Calculated properties

[r2SCAN with HSE06 band edges] Nb5Si3 on Si(111) (remark: this method failed its lab check): φBn = 0.34 eV, φBp = 0.78 eV
[r2SCAN with HSE06 band edges] YH2 on top of InP (001) (remark: this method failed its lab check): φBn = 0.07 eV, φBp = 1.27 eV
[r2SCAN+rVV10 with HSE06 band edges] Fd-3m SrPd2(100) on Cmcm InVO4(011) (remark: this method failed a lab check: a barrier's change between two metals on one substrate): φBn = 0.83 eV, φBp = 3.82 eV
[r2SCAN+rVV10 with HSE06 band edges] Pm-3m ScPd3(111) on Cmcm BaPdS2(110) (remark: this method failed a lab check: a barrier's change between two metals on one substrate): φBn = -0.06 eV, φBp = 1.26 eV
[r2SCAN with HSE06 band edges] Er5Si3 on top of Si (001), with segregated B (remark: this method failed its lab check; 4f levels left out): φBn = 0.29 eV, φBp = 0.83 eV
[r2SCAN+rVV10 with HSE06 band edges] fcc Al (100)/orthorhombic In4Te3 (010) stack (remark: this method failed a lab check: a barrier's change between two metals on one substrate): φBn = 0.33 eV, φBp = 0.14 eV
[r2SCAN with HSE06 band edges] AuSn on AlN(000-1) (remark: this method failed its lab check): φBn = 3.21 eV, φBp = 2.40 eV
[r2SCAN+rVV10 with HSE06 band edges] Ga(010) on NaF(001) (rock salt structure): φBn = 4.43 eV
[r2SCAN with hybrid band edges] a-Lu0.5Zr0.5O1.5N0.17/Ge heterojunction (remark: a learned potential made the glass; this method failed its lab check): conduction band offset (CBO, Lu0.5Zr0.5O1.5N0.17 relative to Ge) = 2.178 eV, valence band offset (VBO, barrier for holes) = 2.026 eV
[r2SCAN with HSE06 band edges] PdH on top of GaN (000-1) (remark: this method failed its lab check): φBn = 0.56 eV, φBp = 2.59 eV
[r2SCAN with HSE06 band edges] TiGe2 on top of AlGaN2 (0001) (remark: this method failed its lab check): φBn = 1.41 eV, φBp = 2.77 eV
[r2SCAN+rVV10 with HSE06 band edges] phosphorene monolayer in contact with Fe (110) (remark: the sheet didn't stay whole; this method failed a lab check: a barrier's change between two contacts, against spectra): φBn = 0.626 eV, φBp = 0.892 eV